First-principles data

monoclinic AgCuCoF6 in Pc was studied in r2SCAN+U, where its calculated band gap equals 0.78 eV.

KBaHgBi in F-43m was studied in HSE06 hybrid DFT, where its calculated band gap equals 1.09 eV.

norsethite barium magnesium carbonate in R-3c was studied in DD-r2SCANH with spin-orbit coupling, where its calculated band gap equals 8.55 eV.

Within HSE06 hybrid DFT, rhombohedral Ge2AsTe in R-3m is found to have a calculated band gap of 0.00 eV.

BaCu2O2 in I-42d was studied in HSE06 hybrid DFT, where its calculated band gap equals 3.04 eV.

Within HSEsol, Zn3Al2Te6 in P31m is found to have a calculated band gap of 2.44 eV.

tetragonal K4PbO4 in I-42m was studied in r2SCAN meta-GGA, where its calculated band gap equals 2.20 eV.

Within r2SCAN+D4, SbSBr in Pmmn is found to have a calculated band gap of 0.70 eV. As measured, SbSBr (Pnma) has a band gap of 2.2 eV (single crystal, photoconductivity spectrum).

Within HSE06 hybrid DFT, orthorhombic rubidium lead bromide (RbPbBr3) in Pnma is found to have a calculated band gap of 4.18 eV.

Within HSE06 hybrid DFT, KBa2Nb3O10 in Amm2 is found to have a calculated band gap of 1.74 eV.

Within HSE06 hybrid DFT, monoclinic PtBrCl in P2_1 is found to have a calculated band gap of 2.04 eV.

Within HSE06 hybrid DFT, tetragonal SrIn2Se4 in I422 is found to have a calculated band gap of 2.63 eV.

Within HSE06 hybrid DFT, monoclinic dithionitronium hexafluoroarsenate ((NS2)(AsF6)) in C2/m is found to have a calculated band gap of 2.90 eV.

MnTl2SnPo4 in I-42m was studied in r2SCAN+rVV10, where its calculated band gap equals 0.36 eV.

Within HSE06 hybrid DFT, tetragonal RbCu2As in I4_1/amd is found to have a calculated band gap of 1.84 eV.

Within r2SCAN meta-GGA, tetragonal BeV2O6 in I4/mmm is found to have a calculated band gap of 2.98 eV.

orthorhombic Rb2Hg3Te4 in Ibam was studied in HSE06 hybrid DFT, where its calculated band gap equals 1.93 eV.

tetragonal Ag2CdS2 in I-42d was studied in HSE06 hybrid DFT, where its calculated band gap equals 1.98 eV.

monoclinic CsAl2F7 in P2/m was studied in r2SCAN0, where its calculated band gap equals 10.54 eV.

Within r2SCAN meta-GGA, rhombohedral Cs2AcSe2 in R-3m is found to have a calculated band gap of 0.00 eV.

Within HSE06 hybrid DFT, orthorhombic PtSnTe in Pca2_1 is found to have a calculated band gap of 0.16 eV.

Within HSE06 hybrid DFT, tetragonal Mg3B2N4 in P4_2/mcm is found to have a calculated band gap of 3.52 eV.

tetragonal TlIBr in I4/mmm was studied in HSE06 hybrid DFT, where its calculated band gap equals 2.33 eV.

orthorhombic Ba3Ho2O6 in Cmcm was studied in HSE06 hybrid DFT (remark: 4f levels left out), where its calculated band gap equals 4.00 eV.

tetragonal NaLaSe4 in P4/nbm was studied in G0W0 with spin-orbit coupling, where its calculated band gap equals 1.78 eV.

Within r2SCAN+U, BiMn2O2(PO4) in Cmc21 is found to have a calculated band gap of 2.52 eV.

hexagonal Cu3ScS3 in P6_3/mmc was studied in HSE06 hybrid DFT, where its calculated band gap equals 0.00 eV. When Cu3ScS3 (trigonal, P-3) is measured, the band gap is 1.86 eV (thermal gap from conductivity).

hexagonal V2Co3Si in P6_3/mmc was studied in r2SCAN meta-GGA, where its calculated band gap equals 0.00 eV.

Within HSE06 hybrid DFT, monoclinic Mg2Be2TeSe3 in C2 is found to have a calculated band gap of 3.12 eV.

Within DD-RSH-CAM with spin-orbit coupling, defect chalcopyrite cadmium gallium selenide is found to have a calculated band gap of 2.73 eV. When it is measured, the band gap is 2.43 eV (defect chalcopyrite, 298 K).

Na2LiLuBi2 in P-4m2 was studied in HSE06 hybrid DFT, where its calculated band gap equals 1.66 eV.

cubic perovskite cesium cadmium fluoride in Pm-3m was studied in DD-r2SCANH with spin-orbit coupling, where its calculated band gap equals 8.25 eV.